Calculated properties

The band of the torsion of OH bonded to Si (mixed with the symmetric N-C stretch of CH3 bonded to N; the 2nd highest in wavenumber of 3 such; one mode per cell) at the reacting site after the step O-H* + SiMe2(NMe2)2 → O-SiMe(NMe2)2* + CH4 on (101) surface of α-cristobalite SiO2 with 4.9 Q³ silanols/nm² (1.6 nm² cell) was studied in r2SCAN+rVV10 (remark: such values missed their lab check in r2SCAN+rVV10; the product may have lower forms), where its harmonic wavenumber equals 950 cm^-1.
Within rev-vdW-DF2, the band of the skeletal bend at N bonded to two C and Hf (mixed with the skeletal bend at Hf bonded to Ge and three N; the 2nd highest in wavenumber of 3 such; one mode per cell) at the reacting site after the step Ge-H* + Hf(NEtMe)4 → Ge-Hf(NEtMe)3* + HNEtMe on dimerized Ge(100) slab (2×1 reconstruction, one terminal H per dimer atom) (1.3 nm² cell) (remark: the product may have lower forms) is found to have a harmonic wavenumber of 415 cm^-1.
Within rev-vdW-DF2, the band of the scissor of BH2 bonded to Ge and Si (one mode per cell) at the reacting site after the step BH3(g) → BH2* + H* (at the two atoms of one dimer (bare Si and bare Ge)) on Si (001) (2×1 phase, H-capped elsewhere) (2.4 nm² cell) (remark: the product may have lower forms) is found to have a harmonic wavenumber of 1049 cm^-1.
Within RPBE at r2SCAN's lattice, Si on C's site next to interstitial H in 4H-SiC (space group P63mc) (4H polytype, charge -1, Cs symmetry, local vibrational mode: the 3rd highest of 3) is found to have a harmonic wavenumber of 1300 cm^-1.
Within rev-vdW-DF2, the band of the scissor of NH2 bonded to Si (5 modes per cell) at the reacting site before the step N-H* + Hf(NMe2)4 → N-Hf(NMe2)3* + HNMe2 on (0001) face of beta-Si3N4 carrying 6.0 NH2 sites and 6.0 NH sites per nm² (1.5 nm² cell) (remark: such values missed their lab check in r2SCAN+rVV10) is found to have a harmonic freq. (intensity-weighted avg.) of 1482 cm^-1.
gaseous CaCl2⁺ (doublet, cation of: calcium dichloride) was studied in ωB97X-D3(BJ), where its harmonic wavenumber of normal mode 1 of 3 in order of increasing frequency equals 230 cm^-1, its harmonic wavenumber of normal mode 2 of 3 in order of increasing frequency equals 269 cm^-1 and its harmonic wavenumber of normal mode 3 of 3 in order of increasing frequency equals 394 cm^-1.
The band of the symmetric C-O stretch of O bonded to C and Hf (mixed with the C-C stretch of C bonded to C and two O; skeletal bend at C bonded to C and two O; one mode per cell) at the reacting site after the step OH* + CF3COOH → O2CCF3* + H2O on hydroxylated (-111) face of monoclinic-phase HfO2 with singly coordinated OH at 2.3 nm⁻² and bridging OH at 2.3 nm⁻² (1.3 nm² cell) was studied in rev-vdW-DF2 (remark: such values missed their lab check in r2SCAN+rVV10; the product may have lower forms), where its harmonic wavenumber equals 1411 cm^-1.
A B-on-Ga substitution in α-GaN (charge 0, C3v symmetry, local vibrational mode: the 2nd highest of 4, degenerate) was studied in RPBE at r2SCAN's lattice (remark: may lie within the host's longitudinal optical band), where its harmonic wavenumber equals 752 cm^-1.
The band of the antisymmetric Ru-N stretch of NH2 bonded to two Ru (one mode per cell) at the reacting site after the step NH3 → NH2* + H* (NH3 dissociates at a bond to H) on bare Ru(0001) (1.0 nm² cell) was studied in rev-vdW-DF2 (remark: such values missed their lab check in r2SCAN+rVV10; the product may have lower forms), where its harmonic wavenumber equals 342 cm^-1.
A defect pair of a Ge-on-Al substitution and a C-on-O substitution in α-Al2O3 (charge -1, C1 symmetry, local vibrational mode: the 2nd highest of 2) was studied in PBEsol at r2SCAN's lattice (remark: its lab check passed, but had no case like this), where its harmonic wavenumber equals 935 cm^-1.
gaseous In(OH) (name: hydroxoindium) was studied in ωB97X-D3(BJ), where its harmonic wavenumber of normal mode 1 of 3 in order of increasing frequency equals 428 cm^-1, its harmonic wavenumber of normal mode 2 of 3 in order of increasing frequency equals 558 cm^-1 and its harmonic wavenumber of normal mode 3 of 3 in order of increasing frequency equals 3920 cm^-1.
A defect pair of interstitial H and a Zn-on-Ga antisite defect in InGaZnO4 (space group P2/m, no. 10) (Ga and Zn ordered in rows, charge 0, Cs symmetry, local vibrational mode: the 3rd highest of 3, a bend or wag of H across its bond to O) was studied in r2SCAN, where its harmonic wavenumber equals 809 cm^-1 and its harmonic frequency ω with an O atom 0.97 Å away from the defect's H labeled as ¹⁸O instead of ¹⁶O equals 808 cm^-1.
A B-on-Si substitution in zircon-type HfSiO4 (charge -1, D2d symmetry, local vibrational mode: the 3rd highest of 3, mostly of atoms other than the defect's B, in a phonon gap) was studied in PBEsol at r2SCAN's lattice (remark: its lab check passed, but had no case like this), where its harmonic wavenumber equals 736 cm^-1.
A defect pair of interstitial H and the Sn vacancy in cassiterite (SnO2) (charge -3, C1 but nearly Cs symmetry, local vibrational mode: the 3rd highest of 3 found about its light atoms, mostly of atoms other than the defect's H, in a phonon gap) was studied in RPBE at r2SCAN's lattice (remark: its lab check passed, but had no case like this; further local modes may be missing), where its harmonic wavenumber equals 415 cm^-1.
Within PBEsol at r2SCAN's lattice, a C-on-O substitution in wurtzite ZnO (space group P6_3mc, no. 186) (charge -1, Cs symmetry, local vibrational mode: the 2nd highest of 3, mainly a stretch of Zn-C) (remark: its lab check passed, but had no case like this; may lie within the host's longitudinal optical band) is found to have a harmonic wavenumber of 600 cm^-1.
A defect pair of interstitial O and interstitial H in monoclinic ZrO2 (charge +1, at a 3-fold site of O, C1 symmetry, local vibrational mode: the highest of 3, mainly a stretch of O-H) was studied in HSE06 at r2SCAN's lattice, where its harmonic wavenumber equals 3619 cm^-1.
The band of the free N-H stretch of hydrogen-bonded NH2 bonded to Al (one mode per cell) at the reacting site after the step N-H* + HfCl4 → N-HfCl3* + HCl on (10-10) face of AlN whose topmost Al atoms each carry one NH2 and whose topmost N atoms each carry one H (0.9 nm² cell) was studied in PBEsol (remark: the product may have lower forms), where its harmonic wavenumber equals 3479 cm^-1.